DFT results

PET-OMat-S (machine-learned potential) run on Zn3S2Te in I-4m2, -1.5% uniaxial strain along [001] finished: V/N = 23.0 Å3/atom
MACE-MPA-0 (machine-learned potential) run on BaAlAu2Zn in I-4m2 finished: V/N = 23.7 Å3/atom